Simulation summary

Crystal & Symmetry & Case & Functional & Calculated E$_{g}$ [eV] & observed \\
\hline
Cu2O & Pn-3m & +0.75% biaxial strain in the (001) plane & PBE0 & 2.83 & unstrained Cu2O (Pn-3m): band gap 2.2 eV (direct) \\